C26H28CoN6O8 (space group P-1)
functional: r²SCAN+rVV10
nearest-neighbour H–O distance: 0.97 Å
nearest-neighbour N–H distance: 1.02 Å
nearest-neighbour H–C distance: 1.08 Å
nearest-neighbour N–C distance: 1.16 Å
nearest-neighbour C–O distance: 1.26 Å
nearest-neighbour spacing d(C–C): 1.38 Å

Na3InP2 (space group P21/c)
functional: r²SCAN
nearest-neighbour In–P distance: 2.59 Å
nearest-neighbour Na–P distance: 2.80 Å

AgCl6MnSb (space group P-31c)
functional: r²SCAN+U+rVV10
nearest-neighbour Mn–Cl distance: 2.54 Å
nearest-neighbour Sb–Cl distance: 2.66 Å
nearest-neighbour Ag–Cl distance: 2.74 Å

GaP2S3Sc6 (space group C2/m)
functional: r²SCAN
nearest-neighbour Sc–P distance: 2.60 Å
nearest-neighbour Sc–S distance: 2.61 Å
nearest-neighbour Sc–Ga distance: 2.67 Å

B2Ir2LaN (space group I4/mmm)
functional: r²SCAN
nearest-neighbour B–N distance: 1.48 Å
nearest-neighbour Ir–B distance: 2.21 Å
nearest-neighbour La–N distance: 2.76 Å

Sr2MnNpO6 (space group P21/c)
functional: r²SCAN+U
nearest-neighbour Np–O distance: 2.08 Å
nearest-neighbour Mn–O distance: 2.13 Å
nearest-neighbour Sr–O distance: 2.52 Å

AsLa3Se6 (space group Cmc21)
functional: r²SCAN+rVV10
nearest-neighbour As–Se distance: 2.42 Å
nearest-neighbour La–Se distance: 2.95 Å

Cl8NpRbTl2 (space group P2/m)
functional: r²SCAN+rVV10
nearest-neighbour Np–Cl distance: 2.59 Å
nearest-neighbour Tl–Cl distance: 2.86 Å
nearest-neighbour Rb–Cl distance: 3.31 Å